Simulation summary

rhombohedral PbSnSi2S6 (R3); PET-OMAD-S (machine-learned potential); volume: 26 Å³/atom
tetragonal Ni2FeMn(100) surface (I-4m2), t_film = 3.6 Å; DFT-PBE; mean distance to the nearest neighbour: 2.392 Å; distance between the film's outermost nuclei: 2.548 Å; shortest distance between two atoms: 2.364 Å
trigonal GaAl2NP2 (P3m1); DFT-PBEsol; lattice constant a: 3.641 Å; lattice constant c: 8.959 Å; density: 3.224 g/cm³; mean distance to the nearest neighbour: 2.137 Å; shortest distance between two atoms: 1.884 Å
rhombohedral Sn3ZrS8 (R-3m), V_S^{0} center (next to 3 Sn), 24-atom supercell, elemental reference states; DFT (LDA) (remark: doubtful: it includes the strain energy of another functional's geometry); defect formation energy: 1.3 eV